Computed values

hybrid DFT (HSE06) predicts that TaNbGe (space group No. 69) has a lowest zone-center optical phonon frequency (negative if imaginary) of 38.31 1/cm.

r2SCAN+D3(BJ) predicts that HfSn<sub>2</sub>S<sub>6</sub> (space group No. 148) has a lowest zone-center optical phonon frequency (negative if imaginary) of 33.02 1/cm.

DFT (PBEsol) gives BeCdSn<sub>2</sub>Sb<sub>4</sub> (space group No. 82) a lowest zone-center optical phonon frequency (negative if imaginary) of 42.83 1/cm.

DFT (r2SCAN) gives Fe3Sn2Pb (space group P-6m2) a lowest zone-center optical phonon frequency (negative if imaginary) of 81.01 1/cm.

rVV10 gives Zr<sub>2</sub>Sn<sub>3</sub>S<sub>7</sub>Se<sub>3</sub> (space group No. 156) a lowest zone-center optical phonon frequency (negative if imaginary) of 15.22 1/cm.

PET-MAD-S 1.6 (machine-learned potential) predicts that chalcopyrite zinc silicon nitride has a lowest zone-center optical phonon frequency (negative if imaginary) of 186.7 1/cm.

HSE06+D3 predicts that BiSeBr (space group P21/m) has a lowest zone-center optical phonon frequency (negative if imaginary) of 31.16 1/cm.

When unstrained Ta2O5 (phase not stated) is measured, the electronic permittivity is 4.8 and the refractive index is 2.28 (at 400 nm). DFT (r2SCAN) gives tantalum(V) oxide (Ta<sub>2</sub>O<sub>5</sub>) (space group No. 12) ((100)-plane biaxial strain: +2%, cell clamped out of plane) a lowest zone-center optical phonon frequency (negative if imaginary) of 126.4 1/cm, a mean electronic dielectric constant ε<sub>∞</sub> of 3.505 and a static refractive index n(0) averaged over directions of 1.872.

hybrid DFT (HSE06) gives Cu<sub>3</sub>AsSe<sub>4</sub> (space group No. 215) (at a pressure of 0.5 GPa) a lowest zone-center optical phonon frequency (negative if imaginary) of 55.43 1/cm.

DFT (r2SCAN) predicts that Y<sub>2</sub>SiMoO<sub>8</sub> (space group No. 82) ((001) biaxial strain, ε = +1.2%) has a lowest zone-center optical phonon frequency (negative if imaginary) of 101.6 1/cm, a mean electronic dielectric constant ε<sub>∞</sub> of 4.297, a static refractive index n(0) averaged over directions of 2.073 and a birefringence Δn (n<sub>e</sub> − n<sub>o</sub>) of -0.089.

SevenNet-l3i5 (machine-learned potential) gives V<sub>2</sub>Si (space group No. 140) (using the Mo<sub>2</sub>Si cell parameters) a lowest zone-center optical phonon frequency (negative if imaginary) of 70.67 1/cm.

hybrid DFT (HSE06) gives Sr<sub>2</sub>Se<sub>3</sub> (space group No. 109) (at a pressure of 2 GPa) a lowest zone-center optical phonon frequency (negative if imaginary) of 21.47 1/cm.

SevenNet-0 (machine-learned potential) predicts that NbRh3Ge2 (space group P4/mmm) has a lowest zone-center optical phonon frequency (negative if imaginary) of -48.97 1/cm.

DFT (r2SCAN) predicts that nickel monogermanide (NiGe) (space group No. 198) has a lowest zone-center optical phonon frequency (negative if imaginary) of 80.74 1/cm.

PET-OMat-S (machine-learned potential) predicts that Al<sub>4</sub>NP<sub>2</sub>As (space group No. 115) has a lowest zone-center optical phonon frequency (negative if imaginary) of 86.68 1/cm, an isotropic average of the lattice thermal conductivity tensor at 300 K of 18.77 W m⁻¹ K⁻¹, a lattice thermal conductivity perpendicular to the c axis at 300 K of 22.30 W m⁻¹ K⁻¹, a c-axis lattice thermal conductivity at 300 K of 11.72 W m⁻¹ K⁻¹ and a mean κ<sub>lat</sub> of the monoisotopic crystal at T = 300 K of 18.78 W m⁻¹ K⁻¹.

MACE-MPA-0 (machine-learned potential) predicts that Ti<sub>4</sub>InAl (space group No. 187) has a lowest zone-center optical phonon frequency (negative if imaginary) of 60.88 1/cm.

SevenNet-l3i5 (machine-learned potential) gives In<sub>3</sub>GaPSb<sub>3</sub> (space group No. 6) (+4.5% shear deformation between [001] and [010]) a lowest zone-center optical phonon frequency (negative if imaginary) of 30.25 1/cm.

MACE-MPA-0 (machine-learned potential) gives HfCo2Ga (space group Fm-3m) (-3% uniaxial strain along [111], other dimensions held) a lowest zone-center optical phonon frequency (negative if imaginary) of 197.0 1/cm.

PET-MAD-S 1.6+D3(BJ) (machine-learned potential) gives Bi<sub>4</sub>As<sub>2</sub>S<sub>3</sub> (space group No. 164) a lowest zone-center optical phonon frequency (negative if imaginary) of 20.02 1/cm.

DFT (r2SCAN) predicts that Cs<sub>2</sub>CaCl<sub>2</sub>I<sub>2</sub> (space group No. 139) ([100] axis strained uniaxially by +3%) has a lowest zone-center optical phonon frequency (negative if imaginary) of 29.95 1/cm, a mean electronic dielectric constant ε<sub>∞</sub> of 2.814 and a static refractive index n(0) averaged over directions of 1.677.

DFT (PBEsol) gives Y<sub>2</sub>CuAu (space group No. 225) a lowest zone-center optical phonon frequency (negative if imaginary) of 60.86 1/cm.

PET-OMat-S (machine-learned potential) predicts that Hf3TiCN3 (space group I4mm) has a lowest zone-center optical phonon frequency (negative if imaginary) of 129.1 1/cm.

hybrid DFT (HSE06) gives CoMoN<sub>2</sub> (space group No. 194) a lowest zone-center optical phonon frequency (negative if imaginary) of 93.02 1/cm.

DFT (r2SCAN) gives MgNi2Al (space group P4/mmm) a lowest zone-center optical phonon frequency (negative if imaginary) of 175.0 1/cm.

PET-MAD-S 1.6 (machine-learned potential) predicts that V<sub>5</sub>Cu (space group No. 65) has a lowest zone-center optical phonon frequency (negative if imaginary) of 152.4 1/cm.

DFT (r2SCAN) gives Eu<sub>2</sub>O<sub>2</sub>Se (space group No. 164) ([11-20] axis strained uniaxially by -1%) a lowest zone-center optical phonon frequency (negative if imaginary) of 98.19 1/cm.

rVV10 gives ZrSn<sub>2</sub>S<sub>2</sub>Se<sub>4</sub> (space group No. 156) a lowest zone-center optical phonon frequency (negative if imaginary) of 19.78 1/cm.

hybrid DFT (HSE06) gives CsPbCO3F (space group P-6m2) (+1.5% biaxial strain in the (0001) plane, other dimensions held) a lowest zone-center optical phonon frequency (negative if imaginary) of -120.0 1/cm.

PET-MAD-S 1.6 (machine-learned potential) predicts that CsRbGe<sub>2</sub>F<sub>6</sub> (space group No. 6) (using the CsKGe<sub>2</sub>F<sub>6</sub> cell parameters) has a lowest zone-center optical phonon frequency (negative if imaginary) of 31.86 1/cm.

vdW-DF2 predicts that L12 Pd3Sn (space group Pm-3m) (+3.6% biaxial strain in the (001) plane) has a lowest zone-center optical phonon frequency (negative if imaginary) of 50.44 1/cm.

HSE12 gives FeGa (space group No. 63) (remark: not the ground state) a lowest zone-center optical phonon frequency (negative if imaginary) of 39.41 1/cm.

DFT (PBEsol) gives Al<sub>4</sub>AsTe<sub>3</sub> (space group No. 139) a lowest zone-center optical phonon frequency (negative if imaginary) of -53.13 1/cm.